Computed values

| formula | symmetry | functional | interband ε2 (0.5 eV) | interband ε2 (0.75 eV) | interband ε2 (1 eV) | interband ε2 (1.25 eV) | interband ε2 (1.5 eV) | interband ε2 (2 eV) |
|---|---|---|---|---|---|---|---|---|
| CuGd₂Ni₂ | Immm, No. 71 | DFT-r2SCAN | 49 | 40 | 33 | 27 | 23 | 20 |